First-principles data

Calculations on Sn$_2$Mn$_2$S$_3$Te in Pm, monoclinic with DFT (r2SCAN) yield an average Sn-site bond length (3 nearest neighbors) of 2.743 angstrom.
With DFT-PBEsol, we obtain for ordered Ba$_{0.125}$Sr$_{0.875}$Sn$_2$ in Pm, monoclinic (remark: doubtful: the cells may differ in a second way, such as a distortion that only some of them made, so their differences needn't come from the stated change) an average Sn-site bond length (3 nearest neighbors) of 3.031 angstrom.